When CsBrI6 (C2/m) is calculated with RS-DDH, the computed band gap is 1.87 eV. We ran PET-OMAD-S (machine-learned potential) on tetragonal W₂Ir₄CuNi (P4/nmm) and found that its atomic volume is 13.7 Å3/atom. We ran HSE06 hybrid DFT on monoclinic Na₅HF₄ (C2/m) and found that its atomic volume is 12.7 Å3/atom. When cubic VTi₂ (Fd3̄m) is calculated with PBEsol+SOC, the electronic DOS in a window of about ±0.2 eV centered on the Fermi energy is 2.142 states/eV per atom, the highest spin magnetic moment among all atomic sites is 0.472 μB and the highest atom-resolved orbital moment mL in absolute value is 0.005 μB.